When I substituting for S in AlPS4 (space group I222) (25% I) is calculated with optB88-vdW (remark: doubtful), the net spin magnetic moment per cell is 0.256 μ_B and the maximum local spin moment is 0.080 μ_B.

When a neutral scandium vacancy defect (site 1 of 3) in scandium zinc indium oxide Sc3Zn2InO8 (space group No. 8) (supercell of 28 atoms) is calculated with DFT (PBEsol), the net spin magnetic moment per cell is 3 μ_B and the maximum local spin moment is 0.225 μ_B.

We ran DFT (PBEsol) on F substituting for O in LiNbO2 (space group P63/mmc) (1 in 16) (remark: doubtful) and found that its net spin magnetic moment per cell is 0.125 μ_B and its maximum local spin moment is 0.018 μ_B.

We ran r2SCAN+rVV10 on O substituting for Cl in HfNCl (space group R-3m) (under +1.6% of biaxial strain in the (0001) plane (on the ordered crystal's own axes), 25% O) and found that its net spin magnetic moment per cell is 1 μ_B and its maximum local spin moment is 0.333 μ_B.